First-principles data

rutile (TiO2), Zn atom occupying a Ti lattice site, charge -1, spin 1/2, about Cs symmetry, nucleus: Ti with 6 O at 1.83 to 2.09 Å, 2.09 Å from the atom with the most spin / r²SCAN on HSE06 geometries (remark: this charge is never the stable one; in a test radical the isotropic part was over 25% off the all-electron value) / isotropic ⁴⁷Ti hyperfine coupling a: 4.63 MHz / axial ⁴⁷Ti hyperfine coupling b (A∥ = a + 2b): -0.23 MHz